First-principles data

Crystal; Functional; Remark; ΔrE for separately adsorbed species [eV]
decomposition of surface-bound CHCHCCH to surface-bound CHCCHC and hydrogen adatom on Ir(100); RPBE//rev-vdW-DF2; not checked against measurements; 0.21